Crystal, Space group, Theory, Remark, Result
KOH·H₂O, "Pmm2, orthorhombic", r²SCAN+rVV10, -, magnetic moment 0.00 μ_B/atom
silver zinc aluminum telluride (AgZn₂AlTe₄), "I-4, tetragonal", HSEsol, -, formation energy -0.51 eV per atom
Fe1 O4 Sb1, "P-42₁m, tetragonal", hybrid DFT (HSE06), -, calculated band-gap energy 3.31 eV
Fr2Sr2BiAs, Pmma, r²SCAN+rVV10, -, ρ 5.47 g/cc; energy above the lowest-energy combination of other phases 10 meV/atom
cobalt palladium chloride (Co₂PdCl₆), "P-3m1, trigonal", r²SCAN+U, the magnetic order is undecided, magnetic moment 0.44 μ_B/atom
scandium iridium aluminum boride (Sc₂Ir₅AlB₂), "P4/mbm, tetragonal", DFT (r2SCAN), -, cell volume per atom 13.2 Å3/atom
intermetallic FeCo₂Ni, "I-4, tetragonal", DFT (r2SCAN), -, ρ 8.75 g/cc; energy above the lowest-energy combination of other phases 120 meV/atom; E_coh per atom 4.70 eV per atom; D(EF) 0.87 per eV per atom
strontium iron ruthenium oxide (Sr₂FeRuO₆), "I4/m, tetragonal", DFT (PBE), -, magnetic moment 0.00 μ_B/atom